Q: What does r2SCAN+rVV10 give for Cs5BiO (Immm)?
A: The hole mass (along b) is 0.33 m_e, the hole mass (along a) is 3.1 m_e and the hole mass (along c) is 13 m_e.

Q: What does r2SCAN+rVV10 give for Sr2Ca2BiSbO (I4mm)?
A: The hole mass (in the ab plane) is 0.25 m_e and the hole mass (along c) is 2.7 m_e.

Task: estimate the r2SCAN+U result for SrMnO(BO$_3$) (Pnma).
Answer: hole mass (along c) 1.5 m_e, hole mass (along b) 1.7 m_e and hole mass (along a) 4.7 m_e

Q: What does r2SCAN+U give for wolframite-type iron tungstate?
A: The hole mass (at 4° from the normal to the ab plane) is 4.8 m_e and the hole mass (at 4° from a) is 35 m_e.

Task: estimate the r2SCAN result for Cs$_3$La$_3$PuO$_8$ (R$\bar{3}$m).
Answer: hole mass (in the ab plane) 5.0 m_e and hole mass (along c) 34 m_e

Q: What does r2SCAN+rVV10 give for CuUI$_6$ (C2)?
A: The hole mass (at 12° from the normal to the ab plane) is 3.6 m_e, the hole mass (along b) is 7.6 m_e and the hole mass (at 12° from a) is 15 m_e.

Q: What does r2SCAN+rVV10 give for BaCuTaSe$_4$ (P2$_1$/m)?
A: The hole mass (along b) is 0.45 m_e, the hole mass (at 3° from a) is 1.7 m_e and the hole mass (at 3° from the normal to the ab plane) is 3.4 m_e.

Task: estimate the r2SCAN+rVV10 result for C16H19NO2 (P21).
Answer: hole mass (along b) 28 m_e

Task: estimate the r2SCAN result for LiY$_2$IrO$_6$ (P2$_1$/c).
Answer: hole mass (at 16° from [10−1]) 3.5 m_e and hole mass (at 19° from [101]) 13 m_e

Task: estimate the r2SCAN result for ScTaIr2Sb2 (Pmn21).
Answer: hole mass (along a) 0.30 m_e and hole mass (along c) 0.71 m_e

Q: What does r2SCAN give for BaHf(PO$_4$)$_2$ (P$\bar{3}$m1)?
A: The hole mass (in the ab plane) is 8.0 m_e and the hole mass (along c) is 4.7 m_e.

Q: What does r2SCAN+rVV10 give for TlAgScCl$_6$ (C2)?
A: The hole mass (at 15° from [101]) is 2.9 m_e, the hole mass (at 17° from [10−1]) is 6.7 m_e and the hole mass (along b) is 9.3 m_e.

Q: What does r2SCAN+U give for CoGe(BO3)2 (R-3)?
A: The hole mass (in the ab plane) is 7.8 m_e and the hole mass (along c) is 29 m_e.

Q: What does r2SCAN+rVV10 give for C$_7$H$_6$HgI$_2$N$_2$ (P2$_1$/c)?
A: The hole mass (along a) is 1.0 m_e and the hole mass (along b) is 6.7 m_e.

Task: estimate the r2SCAN+rVV10 result for Rb2NaCaBr5 (Cmc21).
Answer: hole mass (along a) 6.3 m_e and hole mass (along c) 24 m_e

Q: What does r2SCAN+rVV10 give for Cs2TcI5Cl (I4mm)?
A: The hole mass (in the ab plane) is 0.61 m_e and the hole mass (along c) is 21 m_e.